Computed values

Formula, System, Theory, Remark, NQCC C_Q for ¹⁷O [MHz]
amorphous InGaZnO4 of low density (4.75 g/cm³), "O atom (bonded to 2 In and 2 Zn; 3.56 Å from the defect) at interstitial H (charge -1; as a hydroxyl; nearest metals In at 2.7 Å, In at 2.8 Å, In at 2.8 Å, Ga at 2.8 Å and Ga at 2.9 Å)", HSE06 on r²SCAN geometries, "such values missed their lab check; a learned potential made the glass; it may ionize in a larger cell; metals trap two of the electrons, and in HSE06 such forms are almost never as stable as charge +1; includes a lasting rearrangement of the glass", -3.16